First-principles data

When a C DB (three Si back bonds) with the DB atom replaced by Al near the interface of SiO2 on the (0001) and (000-1) faces of 4H-SiC (0.9 Å into the 4H-SiC from its (000-1) carbon-face interface with SiO2 (interface 2)) is calculated with r²SCAN (remark: one site in one model; its depth differs with its charge; the same calculation in HSE06 missed its lab check), the trap energy ET − EV for the 0/-1 transition, with EV of 4H-SiC is 2.20 eV.